With DD-PBE0 on HSE06 geometries, we obtain for Hg incorporated on the Ge sublattice in tetragonal GeO₂ (charge -1, spin 1/2, about D2h symmetry, nucleus: Ge with 6 O at 1.78 to 1.93 Å, 3.5 Å from the atom with the most spin, mean of 4 alike) a germanium-73 quadrupole coupling constant (QCC) of 44.9 MHz and a spin-up minus spin-down electron count in the atom's Voronoi cell of 0.000 electrons.